Calculated properties

PET-OMat-S (machine-learned potential) gives Al2S2Se (I4_1md) a C44 of 20.07 GPa, an ω_max(Γ) of the simulation cell of 487.1 cm-1, a ν_VRH of 0.215, a vL (polycrystal) of 4.569 km s⁻¹, a transverse wave speed cT in a polycrystalline solid of 2.752 km s⁻¹ and a θD from elastic constants of 309.5 K.

MACE-MPA-0 (machine-learned potential) predicts that YScSi (P4/nmm) has a C44 of 44.14 GPa, a ν_VRH of 0.224, a vL (polycrystal) of 5.745 km s⁻¹, a transverse wave speed cT in a polycrystalline solid of 3.426 km s⁻¹ and a θD from elastic constants of 398.6 K.

PET-OMat-S (machine-learned potential) gives ordered In1.75Al0.25NP (P3m1) a C44 of 29.28 GPa, a ν_VRH of 0.345, an empirically estimated Vickers hardness of 4.100 GPa, a vL (polycrystal) of 4.706 km s⁻¹, a transverse wave speed cT in a polycrystalline solid of 2.287 km s⁻¹ and a θD from elastic constants of 280.9 K.

PET-OMat-S (machine-learned potential) predicts that Sc2LuAlO6 (R-3) has a C44 of 62.23 GPa, a ν_VRH of 0.262, a vL (polycrystal) of 6.886 km s⁻¹, a transverse wave speed cT in a polycrystalline solid of 3.912 km s⁻¹ and a θD from elastic constants of 570.4 K.

PET-OMAD-S (machine-learned potential) gives IrPt3 (P4/mmm) a C44 of 113.3 GPa, a ν_VRH of 0.351, a vL (polycrystal) of 4.334 km s⁻¹, a transverse wave speed cT in a polycrystalline solid of 2.074 km s⁻¹ and a θD from elastic constants of 282.9 K.

SevenNet-l3i5 (machine-learned potential) predicts that MgMn2Au3 (P4/mmm) (remark: not the ground state; doubtful: it relaxed to a cell whose proportions differ from the given one's by over 8%) has a C44 of 31.55 GPa and a ν_VRH of 0.441.

PET-OMat-S (machine-learned potential) gives TaNb2Si2 (P4/mbm) a C44 of 124.2 GPa, an ω_max(Γ) of the simulation cell of 441.7 cm-1, a ν_VRH of 0.266, a vL (polycrystal) of 6.240 km s⁻¹, a transverse wave speed cT in a polycrystalline solid of 3.525 km s⁻¹ and a θD from elastic constants of 463.1 K.

PET-OMAD-S (machine-learned potential) predicts that WMo2Cr (P4/mmm) has a C44 of 77.57 GPa, a ν_VRH of 0.340, a vL (polycrystal) of 5.664 km s⁻¹, a transverse wave speed cT in a polycrystalline solid of 2.788 km s⁻¹ and a θD from elastic constants of 382.5 K.

SevenNet-l3i5 (machine-learned potential) gives Ba2In2O5 (I-42m) a C44 of 35.34 GPa, a ν_VRH of 0.345, a vL (polycrystal) of 4.587 km s⁻¹, a transverse wave speed cT in a polycrystalline solid of 2.231 km s⁻¹ and a θD from elastic constants of 284.0 K.

SevenNet-0 (machine-learned potential) predicts that CaSnSeO6 (P312) has a C44 of 35.55 GPa, a ν_VRH of 0.300, a vL (polycrystal) of 5.784 km s⁻¹, a transverse wave speed cT in a polycrystalline solid of 3.090 km s⁻¹ and a θD from elastic constants of 435.0 K.

PET-OMAD-S (machine-learned potential) predicts that Ga4P2AsSb (I-4) has a C44 of 54.46 GPa, a ν_VRH of 0.242, an empirically estimated Vickers hardness of 6.203 GPa, a vL (polycrystal) of 4.942 km s⁻¹, a transverse wave speed cT in a polycrystalline solid of 2.881 km s⁻¹ and a θD from elastic constants of 336.8 K.

rigid-ion Morse (force field) predicts that Sc2SrSnO6 (R3) has a C44 of 72.17 GPa, a ν_VRH of 0.298, a vL (polycrystal) of 7.045 km s⁻¹, a transverse wave speed cT in a polycrystalline solid of 3.778 km s⁻¹ and a θD from elastic constants of 535.0 K.

PET-OMat-S (machine-learned potential) gives Co4PtNi (P6/mmm) a C44 of 38.51 GPa, a ν_VRH of 0.333, a vL (polycrystal) of 5.024 km s⁻¹, a transverse wave speed cT in a polycrystalline solid of 2.515 km s⁻¹ and a θD from elastic constants of 368.0 K.

PET-OMAD-S (machine-learned potential) gives La3AuCu2 (P4/mmm) a C44 of 16.95 GPa, a ν_VRH of 0.404, a vL (polycrystal) of 3.105 km s⁻¹, a transverse wave speed cT in a polycrystalline solid of 1.244 km s⁻¹ and a θD from elastic constants of 145.6 K.

PET-OMat-S (machine-learned potential) predicts that Ti2Ag2Cu2InAl (P-4m2) has a C44 of 67.97 GPa, a ν_VRH of 0.363, a vL (polycrystal) of 4.614 km s⁻¹, a transverse wave speed cT in a polycrystalline solid of 2.140 km s⁻¹ and a θD from elastic constants of 284.4 K.

PET-OMat-S (machine-learned potential) gives ordered In0.25Ga0.75P0.5Sb0.5 (R3m) a C44 of 24.38 GPa, a ν_VRH of 0.274, an empirically estimated Vickers hardness of 3.952 GPa, a vL (polycrystal) of 4.149 km s⁻¹, a transverse wave speed cT in a polycrystalline solid of 2.314 km s⁻¹ and a θD from elastic constants of 256.5 K.

PET-OMat-S (machine-learned potential) predicts that Sr2H3Br (P-3m1) has a C44 of 20.45 GPa, a ν_VRH of 0.250, a vL (polycrystal) of 4.017 km s⁻¹, a transverse wave speed cT in a polycrystalline solid of 2.321 km s⁻¹ and a θD from elastic constants of 290.6 K.

PET-OMAD-S (machine-learned potential) predicts that ordered Rb0.5K1.5S (P-4m2) has a C44 of 8.13 GPa, a ν_VRH of 0.288, a vL (polycrystal) of 3.817 km s⁻¹, a transverse wave speed cT in a polycrystalline solid of 2.082 km s⁻¹ and a θD from elastic constants of 213.1 K.

SevenNet-0 (machine-learned potential) gives TaNbWRu (P4mm) a C44 of 49.48 GPa, a ν_VRH of 0.421, a vL (polycrystal) of 4.267 km s⁻¹, a transverse wave speed cT in a polycrystalline solid of 1.575 km s⁻¹ and a θD from elastic constants of 207.2 K.

PET-OMAD-S (machine-learned potential) predicts that Cs2ZrCl6 (P-3m1) has a C44 of 4.38 GPa, a ν_VRH of 0.278, a vL (polycrystal) of 2.526 km s⁻¹, a transverse wave speed cT in a polycrystalline solid of 1.402 km s⁻¹ and a θD from elastic constants of 149.5 K.

PET-OMAD-S (machine-learned potential) gives β-SrCN2 a C44 of 5.05 GPa and a ν_VRH of 0.390.

PET-OMAD-S (machine-learned potential) gives TlPbTeCl (R3m) a C44 of 11.48 GPa, a ν_VRH of 0.348, a vL (polycrystal) of 2.362 km s⁻¹, a transverse wave speed cT in a polycrystalline solid of 1.140 km s⁻¹ and a θD from elastic constants of 118.9 K.

SevenNet-0 (machine-learned potential) gives YHfNbO6 (P-31c) a C44 of 67.59 GPa, a ν_VRH of 0.312, a vL (polycrystal) of 5.948 km s⁻¹, a transverse wave speed cT in a polycrystalline solid of 3.107 km s⁻¹ and a θD from elastic constants of 434.5 K.

Stillinger-Weber (force field) gives ordered Hg0.25Zn0.75S0.25Te0.75 (P3m1) a C44 of 20.36 GPa, a ν_VRH of 0.345, a vL (polycrystal) of 3.865 km s⁻¹, a transverse wave speed cT in a polycrystalline solid of 1.881 km s⁻¹ and a θD from elastic constants of 209.5 K.

PET-MAD-S 1.6 (machine-learned potential) gives ordered ZnS0.2Te0.8 (I-4) a C44 of 35.10 GPa, a ν_VRH of 0.280, a vL (polycrystal) of 3.964 km s⁻¹, a transverse wave speed cT in a polycrystalline solid of 2.190 km s⁻¹ and a θD from elastic constants of 243.7 K.

MACE-MPA-0 (machine-learned potential) gives WNbMo3 (R3m) a C44 of 150.3 GPa, a ν_VRH of 0.333, a vL (polycrystal) of 6.407 km s⁻¹, a transverse wave speed cT in a polycrystalline solid of 3.204 km s⁻¹ and a θD from elastic constants of 422.6 K.

In experiments on ZnSe (F-43m) at ambient pressure, the longitudinal speed of sound is 4.58 km/s, the transverse speed of sound is 2.46 km/s and the Debye temperature is 276 K. In experiments on ZnSe (sphalerite, F-43m) at ambient pressure, the Poisson's ratio is 0.28 (CVD material). PET-OMAD-S (machine-learned potential) predicts that wurtzite ZnSe (P63mc) (at 3 GPa) has a C44 of 22.55 GPa, a ν_VRH of 0.336, a vL (polycrystal) of 4.451 km s⁻¹, a transverse wave speed cT in a polycrystalline solid of 2.211 km s⁻¹ and a θD from elastic constants of 265.9 K.

DFT-HSE06 gives CaCdAgIn (F-43m) a C44 of 31.41 GPa and a ν_VRH of 0.334.

PET-OMat-S+D3(BJ) (machine-learned potential) predicts that ordered Cd0.5Zn0.5S0.75Se0.25 (R3m) has a C44 of 17.95 GPa, a ν_VRH of 0.345, a vL (polycrystal) of 4.368 km s⁻¹, a transverse wave speed cT in a polycrystalline solid of 2.126 km s⁻¹ and a θD from elastic constants of 249.8 K.

DFT-PBEsol predicts that ZrCoAs (F-43m) has a C44 of 82.91 GPa, a ν_VRH of 0.275, a vL (polycrystal) of 6.068 km s⁻¹, a transverse wave speed cT in a polycrystalline solid of 3.381 km s⁻¹ and a θD from elastic constants of 444.7 K.

Stillinger-Weber (force field) predicts that ordered Hg0.125Zn0.875S0.75Se0.25 (P3m1) has a C44 of 26.61 GPa, a ν_VRH of 0.344, a vL (polycrystal) of 4.955 km s⁻¹, a transverse wave speed cT in a polycrystalline solid of 2.419 km s⁻¹ and a θD from elastic constants of 292.1 K.

SevenNet-0 (machine-learned potential) gives LaScPt2Zn (I-4m2) a C44 of 21.59 GPa, a ν_VRH of 0.418, a vL (polycrystal) of 3.500 km s⁻¹, a transverse wave speed cT in a polycrystalline solid of 1.313 km s⁻¹ and a θD from elastic constants of 160.8 K.